DFT results

With PBEsol, we obtain for CaMn$_{2}$P$_{2}$ (I4/mmm) (antiferromagnetic order between adjacent (001) planes) a calculated band gap of 0.00 eV.
Calculations on MnCo (Pm-3m) with r2SCAN yield a volume per atom of 11.5 Å³ per atom.
Calculations on rutile magnesium difluoride (P4$_{2}$/mnm) (biaxially strained by -1% in the (001) plane) with HSE06@PBE yield a calculated direct gap E$_{g}$,dir of 9.524 eV. Experimentally, unstrained MgF2 (P42/mnm) has an optical gap of 11.8 eV (single crystal, approximate one-photon absorption edge).
Calculations on TiZnPb2 (P4/mmm) with LDA (VWN) (remark: doubtful) yield an avg. Fermi velocity v$_{F}$ of 4.737 10⁵ m/s.
With r²SCAN+D3(BJ), we obtain for C$_{2}$F$_{6}$Hg$_{2}$O$_{6}$S$_{2}$ (P$\bar{1}$) (remark: doubtful) a conduction-band effective mass of 7.11 m_0.
With PBEsol, we obtain for FeTi$_{2}$S$_{4}$ (Fd$\bar{3}$m) (remark: not the ground state) a net magnetic moment μ of 0.32 Bohr magnetons per atom.
Calculations on Al$_{3}$Se$_{2}$S (C2/m) (ordered C2/m structure) with SG4 (remark: doubtful: it includes the strain energy of another functional's geometry) yield an E$_{form}$ of -0.44 eV/atom.
With PBEsol, we obtain for KRuBi$_{2}$O$_{6}$ (R3) a net magnetic moment μ of 0.12 Bohr magnetons per atom.
With OFR2, we obtain for ErZrCo$_{2}$ (Fm$\bar{3}$m) a net magnetic moment μ of 1.03 Bohr magnetons per atom.
Calculations on Hf$_{3}$RuRh$_{2}$ (P4/mmm) with MGGAC yield a DOS within ~0.2 eV of E$_{F}$ of 0.720 states/eV per atom.
With PET-MAD-S 1.6 (machine-learned potential), we obtain for TaW2N3 (R32) (on the lattice of TaV2N3) a G$_{Hill}$ of 237.4 GPa, a Young's modulus (Voigt–Reuss–Hill average) of 620.8 GPa, a single-crystal elastic constant C11 of 764.4 GPa, a single-crystal elastic constant C12 of 355.3 GPa, a single-crystal elastic constant C13 of 382.8 GPa and a single-crystal elastic constant C33 of 1158 GPa.
Calculations on CsAuS2O8 (P-1) (on the lattice of RbAuS2O8) with r2SCAN yield a calculated direct gap E$_{g}$,dir of 2.367 eV.
With PBEsol, we obtain for RbZnCO$_{3}$F (P$\bar{6}$m2) a volume per atom of 13.2 Å³ per atom.
Calculations on K$_{3}$In$_{2}$Br$_{5}$ (I4/mmm) with r2SCAN yield a unit cell dimension a of 4.677 Å, a unit-cell edge length c of 33.08 Å, a mass density of 3.426 g cm⁻³ and an average nearest-neighbor distance of 3.300 Å.
With MACE-MPA-0 (machine-learned potential), we obtain for Cr$_{7}$S$_{8}$ (C2/m) (remark: not the ground state) a K$_{0}$ of 40 GPa.
Calculations on W$_{2}$Mo$_{2}$CrN$_{5}$ (P3m1) with PET-OMat-S (machine-learned potential) yield an E$_{form}$ of -0.37 eV/atom.
Calculations on PbSnSTe (P4/mmm) with PET-MAD-S 1.6 (machine-learned potential) yield a lowest Γ-point phonon frequency excluding acoustic modes (imaginary reported as negative) of -148.4 cm⁻¹.
With HSEsol, we obtain for Ag$_{2}$HgGeS$_{2}$Se$_{2}$ (Fmm2) a calculated direct gap E$_{g}$,dir of 0.739 eV.
Calculations on YZnAl (Imm2) with r2SCAN yield a mass density of 4.908 g cm⁻³, an average nearest-neighbor distance of 2.741 Å, a unit cell dimension a of 4.441 Å, a unit-cell edge length b of 7.214 Å, a unit-cell edge length c of 7.659 Å and an average of the 3 shortest interatomic distances from the Al site of 2.574 Å.
Calculations on Fe$_{2}$Pd$_{8}$Ru (C2/m) with r2SCAN yield a mass density of 11.00 g cm⁻³, an average nearest-neighbor distance of 2.638 Å, a unit cell dimension a of 13.81 Å, a unit-cell edge length b of 3.937 Å, a unit-cell edge length c of 6.194 Å and a conventional-cell β of 107.3 °.
With r2SCAN, we obtain for Zr$_{2}$CdAl (P4/mmm) a calculated band gap of 0.00 eV.
Calculations on lead monotelluride (I4/mmm) with HSE06 yield a calculated direct gap E$_{g}$,dir of 1.183 eV. As measured, PbTe (rocksalt, Fm-3m) has a smallest direct gap of 0.32 eV (300 K, direct).
Calculations on Ni$_{2}$GeS$_{4}$ (Fd$\bar{3}$m) with vdW-DF3-opt1 yield a calculated band gap of 0.00 eV.
With MGGAC, we obtain for Ta$_{4}$Ni (I4/m) (with the lattice vectors of Ta$_{4}$Pd) a DOS within ~0.2 eV of E$_{F}$ of 1.056 states/eV per atom.